Crystal & Space group & Theory & Result \\
\hline
monoclinic Hf$_4$TeSe$_3$ & C2 & r2SCAN meta-GGA & Se–neighbour distance averaged over the 6 closest atoms 2.747 Å; Te–neighbour distance averaged over the 6 closest atoms 2.804 Å \\
monoclinic Sr$_4$SeSBr$_4$ & C2/m & HSE06+D3 & Se–neighbour distance averaged over the 6 closest atoms 3.123 Å; S–neighbour distance averaged over the 6 closest atoms 3.079 Å \\
monoclinic K$_3$La$_3$S$_3$Te$_2$Se & Cm & r2SCAN meta-GGA & Se–neighbour distance averaged over the 6 closest atoms 3.236 Å; Te–neighbour distance averaged over the 6 closest atoms 3.325 Å \\
Pb2Sn2Se3Te & Cm & HSE06 hybrid DFT & Se–neighbour distance averaged over the 6 closest atoms 3.082 Å \\
monoclinic La$_4$Al$_4$SeS & C2/m & r2SCAN meta-GGA & Se–neighbour distance averaged over the 6 closest atoms 3.088 Å; S–neighbour distance averaged over the 6 closest atoms 3.038 Å \\
monoclinic Sr2Ca4TeSeS4 & C2 & r2SCAN meta-GGA & Se–neighbour distance averaged over the 6 closest atoms 3.006 Å; S–neighbour distance averaged over the 6 closest atoms 2.956 Å \\
orthorhombic CaMg$_2$SeS$_2$ & Immm & r2SCAN meta-GGA & Se–neighbour distance averaged over the 6 closest atoms 2.782 Å \\
monoclinic Li$_2$LaBiSe$_4$ & P2/m & r2SCAN meta-GGA & Se–neighbour distance averaged over the 6 closest atoms 2.934 Å \\
monoclinic Y$_2$Sc$_2$SeS$_3$ & Pm & r2SCAN meta-GGA & Se–neighbour distance averaged over the 6 closest atoms 2.736 Å; S–neighbour distance averaged over the 6 closest atoms 2.738 Å \\
Zr2SeS & Imma & r2SCAN meta-GGA & Se–neighbour distance averaged over the 6 closest atoms 2.791 Å \\
Y6Ge3SeS2 & C2/m & r2SCAN meta-GGA & Se–neighbour distance averaged over the 6 closest atoms 2.950 Å; S–neighbour distance averaged over the 6 closest atoms 2.906 Å \\
Na2SnZrSe4 & P2/m & r2SCAN meta-GGA & Se–neighbour distance averaged over the 6 closest atoms 2.928 Å \\